Computed values

Zr2Ir3Pt3B2 (space group P4mm, tetragonal) / DFT-PBE / volume: 15.1 Å³ per atom
sodium aluminate (space group R3m, rhombohedral), at 4.5 GPa / DFT-PBE / volume: 10.3 Å³ per atom